DFT results

formula	space group	functional	remark	lowest optical-branch frequency at the BZ center (negative for an imaginary mode) [cm⁻¹]
InSbSSe2	P3m1	PET-OMat-S+D3(BJ) (machine-learned potential)	-	36.28
CGaTi$_3$	P4/mbm, no. 127	PET-OMAD-S (machine-learned potential)	doubtful	49.38
CaGeO$_6$Se	P312, no. 149	DFT-PBEsol	-	185.1
Ba$_5$Mg	P4/mmm, no. 123	PET-MAD-S 1.6 (machine-learned potential)	-	28.27
MgInBi	Pnma	PET-OMat-S (machine-learned potential)	-	22.51
Cr$_2$Rh$_3$	I4/mmm, no. 139	PET-OMat-S (machine-learned potential)	-	107.9
Ge$_2$Pd$_2$Pt	Cmc2$_1$, no. 36	DFT-PBEsol	-	38.87
AlCo$_5$	P$\bar{6}$2m, no. 189	DFT-PBEsol	-	147.8